With rev-vdW-DF2, we obtain for the reaction Ir(C2H4)2(acac)* → Ir(C2H4)2* + acac* on Ir(211) precovered with 2.2 Si per nm² (1.82 nm² cell, acac: acetylacetonate) (remark: this method missed its lab check on clean surfaces' barriers; the clean surface's value is doubtful; it binds differently on the clean surface) an energy of the transition state less that on the clean surface, both relative to the gas of 0.08 eV.
With RPBE//rev-vdW-DF2, we obtain for the reaction SiH3N(CH3)2* → SiH2N(CH3)2* + H* on Si-terminated tetragonal MoSi2(112) precovered with 3.6 (Cp) per nm² (lateral cell area: 1.65 nm²) (remark: the layer rearranges into a higher form than its reference, and a lower one may exist; the search may have missed a lower arrangement of the layer; it binds differently on the clean surface; the clean surface's cell may differ in width) an energy of the transition state less that on the clean surface, both relative to the gas of 2.11 eV.
Calculations on the reaction Co(iPr-amd)2* → Co(CH3CH(CH3)NC(CH2)NCH(CH3)CH3)(iPr-amd)* + H* on Si-terminated CoSi2(111) precovered with 6.1 Co per nm² (1.49 nm² cell, iPr-amd: N,N'-diisopropylacetamidinate) with RPBE//rev-vdW-DF2 (remark: the program warned about an electronic state; the clean surface was searched harder than the layer; may be bound too weakly, as this method favours another spin; it binds differently on the clean surface) yield an energy of the transition state less that on the clean surface, both relative to the gas of -0.60 eV.
Calculations on the elementary step N₂H₄* → NH₂NH* + H* on C₆H₆-covered Mo(110) with 1.1 preadsorbed C₆H₆ per nm² (lateral cell area: 1.75 nm²) with optB88-vdW//rev-vdW-DF2 (remark: the same calculation in rev-vdW-DF2 missed its lab check on clean surfaces' barriers; the clean surface's cell may differ in width) yield an energy of the transition state less that on the clean surface, both relative to the gas of 0.10 eV.
With r²SCAN+rVV10//rev-vdW-DF2, we obtain for H₂* dissociation to 2 H* on acac/Rh(211) at 2.2 acac/nm² (1.78 nm² cell, acac: acetylacetonate) (remark: the same calculation in rev-vdW-DF2 missed its lab check on clean surfaces' barriers; the slab's lower magnetic state isn't used; the clean surface's cell may differ in width) an energy of the transition state less that on the clean surface, both relative to the gas of 0.46 eV.
Calculations on the reaction Ni(dmap)2* → Ni(dmap)* + dmap* on Al/Ni-terminated NiAl(110) precovered with 4.9 C2H5 per nm² (1.64 nm² cell, dmap: 1-dimethylamino-2-propoxide) with rev-vdW-DF2 (remark: this method missed its lab check on clean surfaces' barriers; the layer rearranges into a higher form than its reference, and a lower one may exist; the clean surface was searched harder than the layer; the saddle is mainly another motion than the bond's breaking; it binds differently on the clean surface; DFT didn't follow the whole path; the clean surface's value is doubtful) yield an energy of the transition state less that on the clean surface, both relative to the gas of 1.58 eV.
Calculations on the reaction Al(N(CH3)2)3* → Al(N(CH3)2)2* + N(CH3)2* on Al-terminated θ-CuAl2(001) precovered with 2.2 hfac per nm² (1.83 nm² cell, hfac: hexafluoroacetylacetonate) with rev-vdW-DF2 (remark: this method missed its lab check on clean surfaces' barriers; the layer has a lower arrangement that the search missed; the surface itself rearranges; the layer rearranges into a higher form than its reference, and a lower one may exist; the search may have missed a lower arrangement of the layer; it binds differently on the clean surface) yield an energy of the transition state less that on the clean surface, both relative to the gas of 2.13 eV.
With r²SCAN+rVV10//rev-vdW-DF2, we obtain for the reaction Al(CH3)2Cl* → Al(CH3)Cl* + CH3* on Al-terminated RuAl(100) precovered with 3.1 (Cp) per nm² (lateral cell area: 1.61 nm²) (remark: the same calculation in rev-vdW-DF2 missed its lab check on clean surfaces' barriers; the saddle has no imaginary mode on a rigid slab; it binds differently on the clean surface; the clean surface's cell may differ in width) an energy of the transition state less that on the clean surface, both relative to the gas of 1.32 eV.
With rev-vdW-DF2, we obtain for the reaction Ru(CH2CHCHCH2)(PhEt)* + O* → Ru(cyclo[C(CHCH3)CHCHCHCHCH])(CH2CHCHCH2)* + OH* on Ru(0001) precovered with 7.5 O per nm² (1.59 nm² cell, PhEt: ethylbenzene) (remark: this method missed its lab check on clean surfaces' barriers; the barrier may be far too high, as the path may not begin at the reactant's lowest pose; the barrier may be too low, as DFT didn't follow the whole path; the clean surface's cell may differ in width) an energy of the transition state less that on the clean surface, both relative to the gas of 1.34 eV.
Calculations on SiH₃CH₃* dissociation to CH₃* + SiH₃* on Si-precovered NiSi(111) (Ni/Si termination, 2.6 Si adatoms nm⁻²) (lateral cell area: 1.16 nm²) with r²SCAN+rVV10//rev-vdW-DF2 (remark: the same calculation in rev-vdW-DF2 missed its lab check on clean surfaces' barriers; the clean surface was searched harder than the layer; it binds differently on the clean surface) yield an energy of the transition state less that on the clean surface, both relative to the gas of 0.25 eV.
Calculations on SiH₃CH₃(ads) → CH₃(ads) + SiH₃(ads) on Mo₃Si(110) (Si termination, I precoverage 5.9 nm⁻²) (lateral cell area: 1.35 nm²) with r²SCAN+rVV10//rev-vdW-DF2 (remark: the same calculation in rev-vdW-DF2 missed its lab check on clean surfaces' barriers; the layer rearranges into a higher form than its reference, and a lower one may exist; it binds differently on the clean surface) yield an energy of the transition state less that on the clean surface, both relative to the gas of 1.97 eV.
Calculations on SiH₂Cl₂(ads) → SiHCl₂(ads) + H(ads) on NiSi₂(111) (Si termination, Ni precoverage 15.6 nm⁻²) (lateral cell area: 1.15 nm²) with rev-vdW-DF2 (remark: this method missed its lab check on clean surfaces' barriers; it binds differently on the clean surface; the top lies below the separated reactants or products) yield an energy of the transition state less that on the clean surface, both relative to the gas of -1.90 eV.
Calculations on the reaction SiH3CH3* → CH3* + SiH3* on Ni-terminated δ-Ni2Si(100) (axes b < a < c) precovered with 2.9 CH2CHCH2 per nm² (lateral cell area: 1.05 nm²) with r²SCAN+rVV10//rev-vdW-DF2 (remark: the same calculation in rev-vdW-DF2 missed its lab check on clean surfaces' barriers; the barrier may be too high, as the path starts above the reactants' lowest state; the layer rearranges into a higher form than its reference, and a lower one may exist; an earlier saddle may be higher; the clean surface's value is doubtful) yield an energy of the transition state less that on the clean surface, both relative to the gas of 1.06 eV.
With rev-vdW-DF2, we obtain for the reaction Si3H8* → SiH3SiH2SiH2* + H* on Si-terminated IrSi(011) (axes b < a < c) precovered with 2.5 CH2CHCH2 per nm² (lateral cell area: 1.57 nm²) (remark: this method missed its lab check on clean surfaces' barriers; the saddle has no imaginary mode on a rigid slab; the layer rearranges into a higher form than its reference, and a lower one may exist; the saddle is mainly another motion than the bond's breaking; it binds differently on the clean surface; the clean surface's value is doubtful) an energy of the transition state less that on the clean surface, both relative to the gas of 0.69 eV.
With optB88-vdW//rev-vdW-DF2, we obtain for SiF₄(ads) → SiF₃(ads) + F(ads) on Si-terminated PtSi(011), axes b < a < c, at an Si precoverage of 10.1 nm⁻² (lateral cell area: 1.58 nm²) (remark: the same calculation in rev-vdW-DF2 missed its lab check on clean surfaces' barriers; the clean surface was searched harder than the layer) an energy of the transition state less that on the clean surface, both relative to the gas of -0.05 eV.
With rev-vdW-DF2, we obtain for the reaction Ti(CH3)2Cp2* → Ti(cyclo[CCHCHCHCH])(CH3)2(Cp)* + H* on Si-terminated C54-TiSi2(111) precovered with 8.8 Cl per nm² (lateral cell area: 1.82 nm²) (remark: this method missed its lab check on clean surfaces' barriers; the barrier may be far too high, as the path may not begin at the reactant's lowest pose; the surface itself rearranges; counts from the reactant's rearranged layer; the top may be too high, as its layer is in a higher form than the reactant's; may include a further rebuilding of the surface; it binds differently on the clean surface) an energy of the transition state less that on the clean surface, both relative to the gas of 1.73 eV.
Calculations on the SiHCl₃* → SiCl₃* + H* step on a CoSi(100) slab with Co/Si termination and 1.3 iPr-amd per nm² already adsorbed (1.56 nm² cell, iPr-amd: N,N'-diisopropylacetamidinate) with r²SCAN+rVV10//rev-vdW-DF2 (remark: the same calculation in rev-vdW-DF2 missed its lab check on clean surfaces' barriers; the slab's lower magnetic state isn't used; it binds differently on the clean surface; the clean surface's cell may differ in width; the clean surface's value is doubtful) yield an energy of the transition state less that on the clean surface, both relative to the gas of 1.22 eV.
Calculations on the reaction SiHCl₃* → SiHCl₂* + Cl* on Si-terminated MnP-type RhSi(011) (axes b < a < c) precovered with 12.6 Si per nm² (lateral cell area: 1.58 nm²) with rev-vdW-DF2 (remark: this method missed its lab check on clean surfaces' barriers; the search may have missed a lower arrangement of the layer; the clean surface's value is doubtful; the saddle is mainly another motion than the bond's breaking; it binds differently on the clean surface) yield an energy of the transition state less that on the clean surface, both relative to the gas of 0.31 eV.
With optB88-vdW//rev-vdW-DF2, we obtain for TaCl* → Ta* + Cl* bond scission on Si-terminated TaSi₂ (101̄2) pre-covered with 5.2 Cl nm⁻² (lateral cell area: 1.53 nm²) (remark: the same calculation in rev-vdW-DF2 missed its lab check on clean surfaces' barriers; the barrier may be too high, as the path starts above the reactants' lowest state; the saddle has no imaginary mode on a rigid slab; the surface itself rearranges; the layer rearranges into a higher form than its reference, and a lower one may exist; the barrier may be too low, as DFT didn't follow the whole path) an energy of the transition state less that on the clean surface, both relative to the gas of 2.13 eV.
Calculations on the elementary step SiH₂Cl₂* → SiHCl₂* + H* on tetragonal WSi₂(112) (Si termination) with N(CH₃)₂ pre-adsorbed at 4.0 per nm² (lateral cell area: 1.24 nm²) with r²SCAN+rVV10//rev-vdW-DF2 (remark: the same calculation in rev-vdW-DF2 missed its lab check on clean surfaces' barriers; the barrier may be too high, as the path starts above the reactants' lowest state; it binds differently on the clean surface) yield an energy of the transition state less that on the clean surface, both relative to the gas of 0.53 eV.
Calculations on the reaction TiCpCl3* → TiCpCl2* + Cl* on Al-terminated γ-TiAl(110) precovered with 5.8 C2H5 per nm² (lateral cell area: 1.37 nm²) with RPBE//rev-vdW-DF2 (remark: the surface itself rearranges; the layer rearranges into a higher form than its reference, and a lower one may exist; may include a further rebuilding of the surface; a lower path, on which other bonds change too, may exist; it binds differently on the clean surface; the clean surface's value is doubtful) yield an energy of the transition state less that on the clean surface, both relative to the gas of 2.29 eV.